First-principles data

## Si3N4 (amorphous, 4.3 F and 4.3 NH per nm² of surface), reaction Hf(OtBu)4 → Hf(OtBu)3* + OtBu* (opening one of the surface's Si-N bonds; Hf(OtBu)4 = tetrakis(tert-butoxo)hafnium), A = 1.16 nm² per cell
ωB97M-V//r²SCAN+rVV10 results
remark: not checked against measurements; its edge-sharing tetrahedra may be unusually reactive; one patch of a glass that a learned potential made; the slab has a lower form
energy change of reaction from isolated reactants to adsorbed products: -1.21 eV